Computed values

According to r2SCAN+rVV10 shifted to the HSE06 gap, Na3Ce2PuTe6 (C2/m, no. 12) has a static index of refraction (electronic only) of 2.41, an ε_inf of 5.80, an index of refraction at 589 nm of 2.64, a long-wavelength birefringence of 0.171, a birefringence value (Δn) at λ = 589 nm of 0.354 and a lowest photon energy with direct absorption coefficient α_dir ≥ 1 μm⁻¹ of 2.19 eV.
According to r2SCAN+U, Rb2Cu3RhF12 (R-3m, no. 166) has a mean Rb Bader volume of 29.4 Å3, a mean Cu Bader volume of 9.0 Å3, a mean Rh Bader volume of 10.6 Å3 and a mean F Bader volume of 14.8 Å3.
According to DFT (r2SCAN), Ca5Pd6Ge6 (Im-3m, no. 229) has a shortest Pd–Ge bond length of 2.57 angstrom, a shortest Ca–Ge bond length of 3.06 angstrom and a shortest Ca–Pd bond length of 3.10 angstrom.
According to r2SCAN shifted to the HSE06 gap, TlCd(NO2)3 (R3, no. 146) has a lowest photon energy with direct absorption coefficient α_dir ≥ 1 μm⁻¹ of 3.93 eV, a calculated blueshift of the absorption onset from the bandgap of 0.07 eV, a lowest photon energy with direct absorption coefficient α_dir ≥ 10 μm⁻¹ of 4.87 eV, an α_dir(589 nm) of 0.00 per μm and an ideal solar cell efficiency for a 0.5 μm thick absorber with direct absorption only of 0.1 %.
At the DFT (r2SCAN) level, the 119Sn nuclear gamma resonance (NGR) spectrum of HoNiSn (Pnma, no. 62) shows a Sn isomer shift relative to CaSnO3 or SnO2 of 1.64 mm/s, a quadrupole splitting ΔEQ of Sn of -0.85 mm/s, a tin electric field gradient (Vzz) of 10.3 ×10²¹ V/m² and an asymmetry parameter of the electric field gradient at Sn of 0.08.
At the r2SCAN+U level, CrRuF6 (R-3, no. 148) shows a net magnetization of 0.24 T.
At the DFT (r2SCAN) level, Ba2ZnIn4Ga3 (P-4m2, no. 115) shows an electronic density of states at the Fermi level N(EF) of 0.29 per eV per atom.
At the r2SCAN+rVV10 level, CaY5Bi6 (C2/m, no. 12) (remark: metallic, and in good metals electrons carry most of the heat) shows a K/G of 1.88, a compressional wave velocity of 3.53 km s⁻¹, a transverse sound velocity of 1.97 km s⁻¹, a mean acoustic wave velocity of 2.19 km s⁻¹, a Debye temperature of 207 K and a κL,min of 0.42 W/(m K).
According to r2SCAN+rVV10, La4Sb2N2Se (C2/m) has an αs (opaque sample) of 71 %, a luminous transmittance of a 10 nm thick film of 55 %, a hyperbolic bandwidth of 0.04 eV and a ⟨ε2^inter⟩ (800–2500 nm) of 1.9.
At the DFT (r2SCAN) level, Nb3PdAg (I4mm, no. 107) shows a ħω_p of 4.20 eV, a Fermi velocity vF (rms) of 4.62 ×10⁵ m/s, a resistivity–mean free path product (ρλ) of 13.8 ×10⁻¹⁶ Ω m², a minimum plasma frequency of 3.32 eV, a largest principal value of ωp of 4.57 eV and a product of bulk resistivity and mean free path (ρ0λ) along the optimal axis of 11.2 ×10⁻¹⁶ Ω m².
As measured, CuAl (body-centred orthorhombic) has a Young's modulus of 138 GPa. As measured, CuAl (body-centered orthorhombic) has a density of 5.13 g/cm³. At the DFT (r2SCAN) level, CuAl (Cm, no. 8) shows a modulus of rigidity of 51.4 GPa, a modulus of elasticity of 136 GPa, a Poisson's ratio σ of 0.32, a volumetric mass density of 5.70 g/cm³, an inverse volume compressibility of 127 GPa and a universal anisotropy index (5G_V/GR + KV/KR − 6) of 0.45.
At the DFT (r2SCAN) level, Ba6PdPt2Ag (R3) shows a B0 of 24 GPa.
According to r2SCAN+rVV10, Na3LaSm2Se6 (C2/m, no. 12) has a volume of 27 A^3/atom.
At the r2SCAN+U level, Li4FeCr3O8 (C2/m) shows a formation energy relative to the convex hull of 7 meV atom⁻¹ and a volumetric mass density of 4.32 g/cm³.
According to r2SCAN+rVV10 shifted to the HSE06 gap, KCu2IBrCl (P21/m, no. 11) has a static index of refraction (electronic only) of 1.98, an ε_inf of 3.94, an index of refraction at 589 nm of 2.05, a long-wavelength birefringence of 0.061, a birefringence value (Δn) at λ = 589 nm of 0.077 and an Abbe number Vd of 21.
According to r2SCAN + SOC, NaAcCl4 (I41/amd, no. 141) has a magnitude of the valence-band spin splitting of 0.00 meV, a spin-splitting parameter α of the valence band of 0.00 eV Å, a SOC-induced conduction-band spin splitting of 0.00 meV and a spin-splitting coefficient αCB of 0.00 eV Å.
At the r2SCAN+U level, Ti3O5F (P-1, no. 2) shows a B0 of 180 GPa.
At the r2SCAN+rVV10 level, Tl2ThBr4Cl2 (C2/m, no. 12) shows a thallium electric field gradient (Vzz) of -4.48 ×10²¹ V/m², an asymmetry parameter of the electric field gradient at Tl of 0.09, a thorium electric field gradient (Vzz) of -16.7 ×10²¹ V/m², an asymmetry parameter of the electric field gradient at Th of 0.67, a magnitude of the Th quadrupole coupling constant of 1259 MHz and a Th NQR frequency ν_NQR (highest line) of 352 MHz.
At the DFT (r2SCAN) level, SrYMg6 (Amm2) shows a B0 of 34 GPa.
At the DFT (r2SCAN) level, Hf3FeAl3Ge2 (P-62m, no. 189) shows an electronic density of states at the Fermi level N(EF) of 0.53 per eV per atom.
According to DFT (r2SCAN), La2ZrPt4Ga3 (P-4m2, no. 115) has a N(EF) with SOC of 0.68 per eV per atom.
At the DFT (r2SCAN) level, MgAg7Zn4 (P-1, no. 2) shows a ρλ product along the least favorable axis of 14.0 ×10⁻¹⁶ Ω m².
At the DFT (r2SCAN) level, Rh6AuIn5 (Cmmm, no. 65) shows a ρλ product along the least favorable axis of 24.8 ×10⁻¹⁶ Ω m².
At the DFT (r2SCAN) level, Ca2YNi4Ga2 (C2/m, no. 12) shows a hyperbolic bandwidth of 0.00 eV and a ⟨ε2^inter⟩ (800–2500 nm) of 31.